At the PBEsol level, Si-site Sn (site 2 of 2) in Si4TaTi3 in Pmmm (with 12.5% tin) shows a mean density of states in a window of roughly ±0.4 eV centred on E_F of 0.605 states/eV per atom. According to WC, a neutral In vacancy (site 2 of 2) in Al2GaIn2P5 in Cm (30-atom supercell) (remark: doubtful) has a total magnetic moment per cell of 0.407 μB and a largest local magnetic moment (spin contribution) of 0.075 μB. At the PBE level, the (110) surface plane of Au2NiPd in P4/mmm (6.2 Å thick) shows an E_vac − E_F of 5.16 eV. According to LDA, Ge-site Ga (site 2 of 4) in Ge2Si3 in Imm2 (on 1 of 12 sublattice sites) (remark: doubtful: it includes the strain energy of another functional's geometry) has a substitution energy E_sub of 0.43 eV.